When Sr8RhSi2O14 [C2] is calculated with r2SCAN meta-GGA, the electrons per atom (filled shells, Rh 4d) is 7.0, the band centre from the valence band top (filled shells, Rh 4d) is -3.16 eV, the electrons per atom (filled shells, Si 3p) is 0.9, the band centre from the valence band top (filled shells, Si 3p) is -5.04 eV, the electrons per atom (filled shells, O 2p) is 5.2 and the band centre from the valence band top (filled shells, O 2p) is -3.08 eV. We ran r2SCAN meta-GGA on YCrB4 [Pbam] and found that its electrons per atom (filled shells, Y 4d) is 2.0, its band centre from the Fermi level (filled shells, Y 4d) is -3.98 eV, its electrons per atom (filled shells, Cr 3d) is 4.9, its band centre from the Fermi level (filled shells, Cr 3d) is -2.62 eV, its electrons per atom (filled shells, B 2p) is 2.5 and its band centre from the Fermi level (filled shells, B 2p) is -4.39 eV. We ran r2SCAN meta-GGA on SrSn2F6 [C2/c] and found that its electrons per atom (filled shells, Sn 5s) is 1.6, its band centre from the valence band top (filled shells, Sn 5s) is -3.29 eV, its electrons per atom (filled shells, Sn 5p) is 0.9, its band centre from the valence band top (filled shells, Sn 5p) is -3.20 eV, its electrons per atom (filled shells, F 2p) is 5.7 and its band centre from the valence band top (filled shells, F 2p) is -3.85 eV. We ran r2SCAN meta-GGA on RbTl4F12 [Im-3m] and found that its electrons per atom (filled shells, Rb 4p) is 6.0, its band centre from the Fermi level (filled shells, Rb 4p) is -9.71 eV, its electrons per atom (filled shells, Tl 6s) is 0.8, its band centre from the Fermi level (filled shells, Tl 6s) is -6.37 eV, its electrons per atom (filled shells, Tl 6p) is 0.5 and its band centre from the Fermi level (filled shells, Tl 6p) is -5.31 eV.